1. monoclinic La3Co2Ga3 in C2/m, No. 12: r2SCAN Ga 4s orbital occupancy per atom 1.2, mean energy of the filled gallium 4s states measured from the Fermi level -6.28 eV, Ga 4p orbital occupancy per atom 2.1, mean energy of the filled gallium 4p states measured from the Fermi level -1.92 eV
2. SrPdF6 in R-3m: r2SCAN shifted to the HSE06 gap refractive index for 589 nm light polarised normal to the c axis 1.73, index of refraction for c-polarized light (589 nm) 1.84
3. monoclinic Ba2AgZnN in P21/m, No. 11: r2SCAN+rVV10 N 2p orbital occupancy per atom 4.7, mean energy of the filled nitrogen 2p states measured from the Fermi level -2.21 eV
4. monoclinic CuCoS4 in P2/m, No. 10: r2SCAN R(450 nm) 31 %, R(550 nm) 26 %, R(633 nm) 22 %, R(650 nm) 21 %
5. monoclinic PtRhF6 in C2, No. 5: r2SCAN V_zz at the Rh nucleus 3.23 ×10²¹ V/m², electric field gradient asymmetry η at the rhodium nucleus 0.08
6. orthorhombic BaRhAs2 in Fmm2, No. 42: r2SCAN volume per atom 24.3 Å³/atom
7. orthorhombic CsAgCl2: r2SCAN+rVV10 C44 6.7 GPa, C55 12.6 GPa, C66 10.1 GPa
8. monoclinic protactinium(V) oxide in C2/c, No. 15: r2SCAN shifted to the HSE06 gap+SOC static index of refraction (electronic only) 1.99, high-frequency dielectric constant 3.97, optical constant n at 589 nm 2.03, birefringence Δn at long wavelengths 0.109, birefringence (λ = 589 nm) 0.113, V-number 35
9. tetragonal YScAg in I4mm, No. 107: r2SCAN plasma energy 3.35 eV, root mean square (RMS) electron velocity on the Fermi surface 3.86 ×10⁵ m/s, ρ_0λ product 19.1 ×10⁻¹⁶ Ω m², smallest principal plasma frequency 1.98 eV, largest principal plasma frequency 3.86 eV, electrical resistivity times electron mean free path (ρ·λ) for transport along the best axis 14.7 ×10⁻¹⁶ Ω m²
10. tetragonal Zr2TiSn in P4/mmm, No. 123: r2SCAN maximum sphere-projected spin moment 1.43 μ_B
11. tetragonal Ag2ZnO2 in P43212, No. 96: r2SCAN incompressibility 106 GPa
12. PdSnS3 in C2/m: r2SCAN+rVV10 electron band mass 0.46 m_0
13. monoclinic Rb2K3InI6 in C2/m, No. 12: HSE06 computed minimum direct energy gap 3.76 eV, computed E_gap with SO coupling 3.66 eV, computed SOC-corrected minimum direct gap 3.66 eV
14. tetragonal La2Cu3InGe4 in P-4m2, No. 115: r2SCAN volume per atom 19.4 Å³/atom
15. Ag3ThBr2Cl6 in C2/m: r2SCAN+rVV10 mean Bader basin volume V_Bader of Ag 18.5 Å3, mean Bader basin volume V_Bader of Th 19.9 Å3, mean Bader basin volume V_Bader of Br 32.8 Å3, mean Bader basin volume V_Bader of Cl 29.3 Å3
16. orthorhombic Zr2AsPS2 in Imm2, No. 44: r2SCAN C_abs/V of a small sphere in water (400–700 nm) 7.6 μm²/μm³, C_abs/V of a small sphere in water (700–1350 nm) 5.1 μm²/μm³